Computed values

- Fe6PtPd in Fm-3m: mBEEF formation enthalpy -0.1 eV per atom